Calculations on a two-dimensional (2D) nanosheet of ordered SnSe0.5Te0.5 (isotropic in-plane strain of -1.2%) with DFT-PBEsol yield a strain energy per atom of 3.147 meV/atom and an average in-plane stress (tensile positive) of -1.671 N/m.

Experiment gives BaAl2O4 (P63) a band gap of 5.8 eV (approximate). Calculations on high-temperature hexagonal barium aluminate with B3PW91 yield a calculated smallest valence-to-conduction band gap at the same k-point of 6.132 eV.

Measurements on BiFeO3 (R3c) find a refractive index of 2.91 (at 1550 nm, 298 K, polycrystalline film, graded-index model, spectroscopic ellipsometry). Calculations on bismuth ferrite (BiFeO3) (R-3c) with DFT-PBEsol (remark: doubtful) yield a R(589 nm) of 29.20 %, a real part of the complex refractive index at 589 nm of 2.772, an extinction coefficient k at 589 nm of 1.197, a real part of the complex refractive index at 193 nm of 1.970 and an extinction coefficient k at 193 nm of 1.978.

Calculations on zirconia (ZrO2) (Pnma) with DFT-PBEsol yield an electron effective mass m* of 0.74 m_e.